Computed values

DFT (PBE) gives the strontium hafnium antimonide SrHfSb6 (Cm, #8) (P = 6 GPa) a mean density of states in a window of roughly ±0.2 eV centred on EF of 0.450 states/eV per atom. rev-vdW-DF2 predicts that CuGeSb2Te5 (P3m1, #156) has a unit-cell parameter a of 4.190 Å, a c lattice constant of 16.68 Å, a mass per unit volume of 6.665 g/cm³, a ⟨dNN⟩ of 2.930 Å, a shortest bond length from Ge to its first coordination sphere of 2.948 Å and a distance from Ge to its farthest first-shell neighbor of 2.976 Å. PET-OMat-S (machine-learned potential) predicts that the niobium vanadium molybdenum oxide NbVMoO8 (Cm, #8) has a softest optical mode frequency at q = 0 (negative if unstable) of -184.6 cm^-1. DFT (PBE) predicts that CuPt-ordered InGaSb2 ([0001] axis strained uniaxially by +1.2%) has a unit-cell parameter a of 4.535 Å, a c lattice constant of 22.57 Å, a mass per unit volume of 5.303 g/cm³, a ⟨dNN⟩ of 2.751 Å, a shortest bond length from In to its first coordination sphere of 2.828 Å and a distance from In to its farthest first-shell neighbor of 2.887 Å. DFT (PBE) predicts that Sr2RuSnO6 (C2/m) has a heat of formation of -1.9 eV per atom. DFT (PBE) predicts that Zn2SSe (P6_3mc, #186) ((0001) in-plane biaxial strain of +2%) has an E_strain of 6.510 meV atom⁻¹ and an average in-plane stress (tensile positive) of 2.442 GPa. PET-OMat-S (machine-learned potential) predicts that MgY4ScRh2 intermetallic (R-3m, #166) has a heat of formation of -0.3 eV per atom. DFT (PBEsol) gives CoCu intermetallic (P4/mmm, #123) an atomic volume of 11 Å³/atom. DFT (PBEsol) gives the indium gallium phosphide InGa2P3 (P6_3mc, #186) a GH of 42.84 GPa, a Young's modulus (Voigt–Reuss–Hill average) of 108.3 GPa, an elastic stiffness c11 of 136.2 GPa, an elastic stiffness c12 of 49.54 GPa and an elastic stiffness c13 of 36.97 GPa. HSE06@PBE gives ZnAl2SiO6 (P-3m1, #164) a calculated E_gap of 2.6 eV. DFT (PBE) gives the strontium titanium zirconium oxide Sr2TiZrO6 (P4/mmm, #123) a calculated smallest direct gap of 2.147 eV. DFT (PBEsol) gives monoclinic NaOH (P21/m) (remark: without LO-TO splitting) a top zone-centre optical mode of 3758 cm^-1. DFT (PBE) predicts that NbReSSe3 (P3m1) (remark: doubtful: it includes the strain energy of another functional's geometry) has a heat of formation of -0.5 eV per atom. DFT (PBE) gives the yttrium scandium indium nitride Y6ScInN8 (R-3m, #166) a harmonic average of the effective mass of holes over crystal directions of 0.646 m0. SevenNet-l3i5 (machine-learned potential) gives Mg2PBr (P3m1) (-1.2% biaxial strain in the (0001) plane) (remark: without LO-TO splitting) a top zone-centre optical mode of 304 cm^-1. DFT (PBEsol) gives the scandium yttrium nitride ScYN2 (P3m1, #156) (using the ScInN2 cell parameters) (remark: without LO-TO splitting) a top zone-centre optical mode of 592 cm^-1.